At the PBEsol on r2SCAN+rVV10 geometries level, anatase TiO2 with 1 P for Ti and 1 N for O in 8 formula units (lowest arrangement found, stress-free, space group P1, the ideal anatase cell's axes a ≤ b) (remark: not checked against measurements) shows a mean Z*aa(Ti) of 6.34 e, a mean Ti BEC along b of 5.66 e, an average Born effective charge of Ti along the c axis of 5.39 e, a mean Z*aa(P) of 4.70 e, a mean P BEC along b of 4.50 e and an average Born effective charge of P along the c axis of 4.48 e. At the PBEsol on r2SCAN+rVV10 geometries level, a (110) superlattice of rutile TiO2 and HfO2 (3 and 1 cation planes in turn, stress-free, space group Pm, the ideal rutile cell's axes a ≤ b) (remark: not checked against measurements; the rutile cell can't hold a distortion that may lower it) shows a mean Z*aa(Ti) of 5.40 e, a mean Ti BEC along b of 5.40 e, an average Born effective charge of Ti along the c axis of 7.20 e, a mean Z*aa(Hf) of 6.17 e, a mean Hf BEC along b of 6.17 e and an average Born effective charge of Hf along the c axis of 6.15 e. At the PBEsol on r2SCAN+rVV10 geometries level, rutile TiO2 ((111) film strained 25% of the way to the lattice of RhO2, space group C2/m, the ideal rutile cell's axes a ≤ b) (remark: not checked against measurements; its symmetry isn't settled) shows a mean Z*aa(Ti) of 6.31 e, a mean Ti BEC along b of 6.31 e, an average Born effective charge of Ti along the c axis of 7.62 e, a mean Z*aa(O) of -3.15 e, a mean O BEC along b of -3.15 e and an average Born effective charge of O along the c axis of -3.81 e. According to PBEsol on r2SCAN+rVV10 geometries, a superlattice of alternating rutile TiO2 and SnO2 layers in the (100) orientation (unstressed stack of alternating 2- and 2-cation-plane slabs, Pc space group, ideal rutile coordinate system) (remark: not checked against measurements) has a mean Z*aa(Ti) of 4.77 e, a mean Ti BEC along b of 5.74 e, an average Born effective charge of Ti along the c axis of 6.81 e, a mean Z*aa(Sn) of 5.08 e, a mean Sn BEC along b of 4.50 e and an average Born effective charge of Sn along the c axis of 4.40 e. At the PBEsol on r2SCAN+rVV10 geometries level, the rutile modification of TiO2 ((101) film strained 50% of the way to the lattice of SnO2, space group P1, the ideal rutile cell's axes) (remark: not checked against measurements; its symmetry isn't settled) shows a mean Z*aa(Ti) of 5.83 e, a mean Ti BEC along b of 5.85 e, an average Born effective charge of Ti along the c axis of 7.56 e, a mean Z*aa(O) of -2.92 e, a mean O BEC along b of -2.93 e and an average Born effective charge of O along the c axis of -3.78 e. According to PBEsol on r2SCAN+rVV10 geometries, the rutile modification of TiO2 (epitaxial (001) film, 0% misfit strain, P42/mnm phase, ideal rutile frame with a ≤ b) (remark: not checked against measurements) has a mean Z*aa(Ti) of 6.29 e, a mean Ti BEC along b of 6.29 e, an average Born effective charge of Ti along the c axis of 7.65 e, a mean Z*aa(O) of -3.14 e, a mean O BEC along b of -3.14 e and an average Born effective charge of O along the c axis of -3.83 e. According to PBEsol on r2SCAN+rVV10 geometries, Ga-doped anatase TiO2 with 1 Ga on the Ti sublattice and 1 Li at interstitial sites per 16 f.u. (most stable configuration found, fully relaxed cell, C2 symmetry, ideal anatase axes with a ≤ b) (remark: not checked against measurements) has a mean Z*aa(Ti) of 6.43 e, a mean Ti BEC along b of 6.43 e, an average Born effective charge of Ti along the c axis of 5.61 e, a mean Z*aa(Ga) of 3.91 e, a mean Ga BEC along b of 3.91 e and an average Born effective charge of Ga along the c axis of 3.88 e. At the PBEsol on r2SCAN+rVV10 geometries level, a superlattice of alternating rutile TiO2 and SiO2 layers in the (110) orientation (2 and 2 cation planes in turn, stress-free, space group Pmma, the ideal rutile cell's axes a ≤ b) (remark: not checked against measurements) shows a mean Z*aa(Ti) of 5.21 e, a mean Ti BEC along b of 5.21 e, an average Born effective charge of Ti along the c axis of 7.63 e, a mean Z*aa(Si) of 4.54 e, a mean Si BEC along b of 4.54 e and an average Born effective charge of Si along the c axis of 4.19 e. At the PBEsol on r2SCAN+rVV10 geometries level, an anatase cell of 16 TiO2 units with 1 of its titanium atoms replaced by hafnium (fully optimized at 0 GPa, space group P-4m2, anatase prototype axes, a ≤ b) (remark: not checked against measurements) shows a mean Z*aa(Ti) of 6.50 e, a mean Ti BEC along b of 6.50 e, an average Born effective charge of Ti along the c axis of 5.66 e, a mean Z*aa(Hf) of 5.94 e, a mean Hf BEC along b of 5.94 e and an average Born effective charge of Hf along the c axis of 5.62 e. At the PBEsol on r2SCAN+rVV10 geometries level, a superlattice of alternating rutile TiO2 and GeO2 layers in the (001) orientation (period of 3 + 1 cation planes, relaxed to zero stress, Amm2 symmetry, axes referred to ideal rutile with a ≤ b) (remark: not checked against measurements) shows a mean Z*aa(Ti) of 5.81 e, a mean Ti BEC along b of 5.81 e, an average Born effective charge of Ti along the c axis of 7.10 e, a mean Z*aa(Ge) of 4.78 e, a mean Ge BEC along b of 4.78 e and an average Born effective charge of Ge along the c axis of 5.35 e. According to PBEsol on r2SCAN+rVV10 geometries, TiO2 in the rutile structure with Ba on 1 of the Ti sites and H on 2 of the interstitial sites in 8 formula units (lowest-energy configuration found, relaxed to zero stress, space group Cm, parent rutile axes with a ≤ b) (remark: not checked against measurements; the rutile cell is partly reconstructed) has a mean Z*aa(Ti) of 5.16 e, a mean Ti BEC along b of 5.50 e, an average Born effective charge of Ti along the c axis of 5.96 e, a mean Z*aa(Ba) of 2.64 e, a mean Ba BEC along b of 2.98 e and an average Born effective charge of Ba along the c axis of 3.02 e. At the PBEsol on r2SCAN+rVV10 geometries level, rutile TiO2 with 2 Nd for Ti and 1 O vacancy in 16 formula units (lowest arrangement found, stress-free, space group P1, the ideal rutile cell's axes a ≤ b) (remark: not checked against measurements; the rutile cell is partly reconstructed; the rutile cell can't hold a distortion that may lower it) shows a mean Z*aa(Ti) of 5.47 e, a mean Ti BEC along b of 5.56 e, an average Born effective charge of Ti along the c axis of 6.50 e, a mean Z*aa(Nd) of 4.04 e, a mean Nd BEC along b of 4.14 e and an average Born effective charge of Nd along the c axis of 4.84 e.